Simulation summary

α-cristobalite SiO2(101) with 4.9 single silanols per nm², etch step (*O)3SiF + HF(g) + iPrOH(g) → (*O)2SiF2 + *OH + CH3(CH(CH3)(OH))(g) (HF breaking the Si-O back bond, with iPrOH as the proton's relay), 1.63 nm² cell by HSE06-D3(BJ)//r2SCAN+rVV10 (remark: not checked against measurements) → co-adsorption energy of both molecules before reaction (negative if bound) -1.37 eV, reaction energy (from the separated reactants to the separated products) 0.19 eV, reaction energy (from the separated reactants to the separated products, at the best site found) -0.31 eV, reaction energy (from the separated reactants to the adsorbed products, before desorption) -0.54 eV